compound & case & theory & remark & gallium-71 quadrupolar coupling C_Q [MHz] \\
\hline
amorphous InGaZnO$_{4}$ with a low mass density of 5.24 g cm⁻³ & Ga atom (bonded to 4 O at 1.83 to 1.88 Å), defect-free, quenched sample 8 & HSE06 on r2SCAN geometries & such values missed their lab check; a learned potential made the glass & 13.3 \\